Simulation summary

When Sc2TeS (P4/mmm) is calculated with PET-OMAD-S (machine-learned potential), the minimum optical phonon frequency ω_min at the Γ point (imaginary modes negative) is -34.92 cm^-1. We ran PBEsol on W2Ir3Ru3 (P-3m1, trigonal) and found that its minimum optical phonon frequency ω_min at the Γ point (imaginary modes negative) is 106.2 cm^-1. When BaHgSb2 (P4/nmm, tetragonal) is calculated with TM (remark: doubtful), the density of electronic states g(E) within roughly 0.2 eV on either side of the Fermi level is 0.199 states/eV per atom. When MoAg (Pmma, orthorhombic) is calculated with HSE06, the density of electronic states g(E) within roughly 0.2 eV on either side of the Fermi level is 0.577 states/eV per atom and the mean Fermi velocity ⟨vF⟩ is 5.579 10⁵ m/s. When NbVTi2O8 (C222, orthorhombic) (with the lattice vectors of NbWTi2O8) is calculated with LAK, the density of electronic states g(E) within roughly 0.4 eV on either side of the Fermi level is 0.202 states/eV per atom, the spin polarization P close to the Fermi level is 97.30 % and the largest local magnetic moment (spin contribution) is 1.696 Bohr magnetons. When BaBi2S6 (P-31m, trigonal) is calculated with PBEsol, the average volume per atom is 29 Å3/atom. We ran MS1 on Sn3S3Se2Te (P3m1) (remark: doubtful: it includes the strain energy of another functional's geometry) and found that its heat of formation is -0.3 eV per atom. When HfTa2WO10 (P4, tetragonal) (under 10 GPa) is calculated with MS-PBEl (remark: doubtful), the hole effective mass mh* harmonically averaged over directions is 0.563 m_0.